Computed values

## 4H-SiC [P63mc], W_Si, polytype 4H, quasicubic silicon site, charge-neutral with 2 unpaired electrons, 1×10^20 defects per cm³
HSE06 (partly with r2SCAN force constants) + T-matrix and Boltzmann transport results
remark: the same calculation in r2SCAN missed its lab check; leaves out scattering by the defect's spin or reorientation; from a small supercell, whose images affect the defect strongly
average inverse relaxation time for phonon-defect scattering at 2 THz: 9.6 ns⁻¹
average inverse relaxation time for phonon-defect scattering at 3 THz: 210 ns⁻¹
average inverse relaxation time for phonon-defect scattering at 4 THz: 320 ns⁻¹
average inverse relaxation time for phonon-defect scattering at 6 THz: 61 ns⁻¹
average inverse relaxation time for phonon-defect scattering at 8 THz: 70 ns⁻¹
average inverse relaxation time for phonon-defect scattering at 12 THz: 80 ns⁻¹

## c-Si, Bi_Si, N_defect = 1e20 cm^-3, charge state +1, free-carrier scattering omitted
HSE06 (partly with r2SCAN force constants) + T-matrix and Boltzmann transport results
remark: the same calculation in r2SCAN missed its lab check on dopants that give free carriers; from a small supercell, whose images affect the defect strongly
average inverse relaxation time for phonon-defect scattering at 1 THz: 1.8 ns⁻¹
average inverse relaxation time for phonon-defect scattering at 1.5 THz: 24 ns⁻¹
average inverse relaxation time for phonon-defect scattering at 2 THz: 740 ns⁻¹
average inverse relaxation time for phonon-defect scattering at 3 THz: 59 ns⁻¹
average inverse relaxation time for phonon-defect scattering at 4 THz: 71 ns⁻¹
average inverse relaxation time for phonon-defect scattering at 6 THz: 84 ns⁻¹

## zinc-blende InP, Mg_i, N_defect = 1e20 cm^-3, charge state +2, free-carrier scattering omitted
HSE06 (partly with r2SCAN force constants) + T-matrix and Boltzmann transport results
remark: the same calculation in r2SCAN missed its lab check on dopants that give free carriers; the defect's scattering is probably a little low
average inverse relaxation time for phonon-defect scattering at 0.5 THz: 0.014 ns⁻¹
average inverse relaxation time for phonon-defect scattering at 1 THz: 0.49 ns⁻¹
average inverse relaxation time for phonon-defect scattering at 1.5 THz: 8.1 ns⁻¹
average inverse relaxation time for phonon-defect scattering at 2 THz: 53 ns⁻¹
average inverse relaxation time for phonon-defect scattering at 3 THz: 74 ns⁻¹

## monoclinic Ga2O3, F_i, N_defect = 1e20 cm^-3, charge state -1, free-carrier scattering omitted
HSE06 (partly with r2SCAN force constants) + T-matrix and Boltzmann transport results
remark: the same calculation in r2SCAN missed its lab check on dopants that give free carriers; the defect's scattering is probably a little low; the longest shear waves are probably too slow
average inverse relaxation time for phonon-defect scattering at 1 THz: 0.25 ns⁻¹

## zinc-blende GeSi [F-43m], Sn on Ge's site, ordered model, neutral, 1e20 defects/cm³
r2SCAN + T-matrix and Boltzmann transport results
remark: this method missed its lab check; the real, disordered material conducts heat much less well
average inverse relaxation time for phonon-defect scattering at 0.5 THz: 0.0048 ns⁻¹
average inverse relaxation time for phonon-defect scattering at 1 THz: 0.095 ns⁻¹
average inverse relaxation time for phonon-defect scattering at 1.5 THz: 0.76 ns⁻¹
average inverse relaxation time for phonon-defect scattering at 2 THz: 6.7 ns⁻¹
average inverse relaxation time for phonon-defect scattering at 3 THz: 57 ns⁻¹
average inverse relaxation time for phonon-defect scattering at 4 THz: 30 ns⁻¹

## zincite (ZnO), Fe_Zn, defect density 1e20 cm-3, +1 charge state, 5 unpaired spins, electron-phonon scattering not included
HSE06 (partly with r2SCAN force constants) + T-matrix and Boltzmann transport results
remark: the same calculation in r2SCAN missed its lab check on dopants that give free carriers; the defect's scattering is probably a little low; leaves out scattering by the defect's spin or reorientation; the longest shear waves are probably too slow
average inverse relaxation time for phonon-defect scattering at 0.5 THz: 0.0029 ns⁻¹
average inverse relaxation time for phonon-defect scattering at 1 THz: 0.045 ns⁻¹

## zinc-blende GaAs [F-43m], Mo on Ga's site, charge +1, 2 unpaired electrons, no free-carrier scattering, 1e20 defects/cm³
r2SCAN + T-matrix and Boltzmann transport results
remark: this method missed its lab check on dopants that give free carriers; the defect's scattering is probably a little low; leaves out scattering by the defect's spin or reorientation
average inverse relaxation time for phonon-defect scattering at 0.5 THz: 0.019 ns⁻¹
average inverse relaxation time for phonon-defect scattering at 1 THz: 0.37 ns⁻¹
average inverse relaxation time for phonon-defect scattering at 1.5 THz: 2.7 ns⁻¹
average inverse relaxation time for phonon-defect scattering at 2 THz: 17 ns⁻¹
average inverse relaxation time for phonon-defect scattering at 3 THz: 28 ns⁻¹
average inverse relaxation time for phonon-defect scattering at 4 THz: 7.0 ns⁻¹

## α-Al2O3, C_O, N_defect = 1e20 cm^-3, charge state -2, free-carrier scattering omitted
r2SCAN + T-matrix and Boltzmann transport results
remark: this method missed its lab check on dopants that give free carriers; the defect's scattering is probably a little low; the change in the bonds probably reaches beyond the atoms calculated
average inverse relaxation time for phonon-defect scattering at 2 THz: 0.41 ns⁻¹
average inverse relaxation time for phonon-defect scattering at 3 THz: 2.1 ns⁻¹
average inverse relaxation time for phonon-defect scattering at 4 THz: 7.4 ns⁻¹
average inverse relaxation time for phonon-defect scattering at 6 THz: 110 ns⁻¹
average inverse relaxation time for phonon-defect scattering at 8 THz: 140 ns⁻¹
average inverse relaxation time for phonon-defect scattering at 12 THz: 170 ns⁻¹

## C [Fd-3m], Cl_C, N_defect = 1e20 cm^-3, charge state +1, free-carrier scattering omitted
PBEsol (partly with r2SCAN force constants) + T-matrix and Boltzmann transport results
remark: the same calculation in r2SCAN missed its lab check on dopants that give free carriers; from a small supercell, whose images affect the defect strongly; the force constants are rough
average inverse relaxation time for phonon-defect scattering at 4 THz: 2.4 ns⁻¹
average inverse relaxation time for phonon-defect scattering at 6 THz: 18 ns⁻¹
average inverse relaxation time for phonon-defect scattering at 8 THz: 120 ns⁻¹
average inverse relaxation time for phonon-defect scattering at 12 THz: 380 ns⁻¹
average inverse relaxation time for phonon-defect scattering at 16 THz: 220 ns⁻¹
average inverse relaxation time for phonon-defect scattering at 24 THz: 130 ns⁻¹

## wurtzite AlN, S_N, N_defect = 1e20 cm^-3, charge state +1, free-carrier scattering omitted
HSE06 (partly with r2SCAN force constants) + T-matrix and Boltzmann transport results
remark: the same calculation in r2SCAN missed its lab check on dopants that give free carriers; the defect's scattering is probably a little low
average inverse relaxation time for phonon-defect scattering at 2 THz: 0.21 ns⁻¹
average inverse relaxation time for phonon-defect scattering at 3 THz: 1.6 ns⁻¹
average inverse relaxation time for phonon-defect scattering at 4 THz: 10 ns⁻¹
average inverse relaxation time for phonon-defect scattering at 6 THz: 160 ns⁻¹
average inverse relaxation time for phonon-defect scattering at 8 THz: 97 ns⁻¹
average inverse relaxation time for phonon-defect scattering at 12 THz: 79 ns⁻¹

## zinc-blende InAs [F-43m], Sc_In, charge state 0, 1×10²⁰ defects per cm³
PBEsol (partly with r2SCAN force constants) + T-matrix and Boltzmann transport results
remark: the same calculation in r2SCAN missed its lab check; the host's gap nearly or wholly closes in this functional
average inverse relaxation time for phonon-defect scattering at 0.5 THz: 0.29 ns⁻¹
average inverse relaxation time for phonon-defect scattering at 1 THz: 12 ns⁻¹
average inverse relaxation time for phonon-defect scattering at 1.5 THz: 47 ns⁻¹
average inverse relaxation time for phonon-defect scattering at 2 THz: 44 ns⁻¹

## bixbyite In2O3 [Ia-3], K_In, In site with S6 symmetry, charge state -2, free-carrier scattering neglected, defect concentration 1 × 10²⁰ cm⁻³
r2SCAN + T-matrix and Boltzmann transport results
remark: this method missed its lab check on dopants that give free carriers; the defect's scattering is probably a little low; rough, as an atom is too loosely held to be harmonic
average inverse relaxation time for phonon-defect scattering at 0.5 THz: 0.040 ns⁻¹
average inverse relaxation time for phonon-defect scattering at 1 THz: 0.54 ns⁻¹
average inverse relaxation time for phonon-defect scattering at 1.5 THz: 2.8 ns⁻¹
average inverse relaxation time for phonon-defect scattering at 2 THz: 48 ns⁻¹
average inverse relaxation time for phonon-defect scattering at 3 THz: 44 ns⁻¹
average inverse relaxation time for phonon-defect scattering at 4 THz: 36 ns⁻¹